| crystal | space group | case | method | result |
|---|---|---|---|---|
| LuLa | - | (11-20)-cut slab, about 11 Å thick, with Sc for the outermost La | optB88-vdW | mean density of states in a window of roughly ±0.2 eV centred on EF 1.853 states/eV per atom |
| Ti3Pt3Ge2Si | P3m1 | - | DFT-PBE | ΔHf -0.88 eV/atom |